Compound & System & Functional & Remark & sum of the infrared intensities of their stretching vibrations before the step, for light polarized along the surface normal [km/mol] \\
\hline
SiO$_{2}$(101) (α-cristobalite, 4.9 single silanols/nm²) & those unreacted O-H bonds that were held in place (7 per cell) around the step O-MoCl4* + AlEt3 → O-MoEtCl3* + AlEt2Cl (earlier: MoCl5 binds at O-H and loses Cl as HCl), cell covering 1.6 square nanometres & finite-field PBEsol & not checked against measurements; another conformer than in r2SCAN+rVV10; each bond is taken as a local mode & 323 \\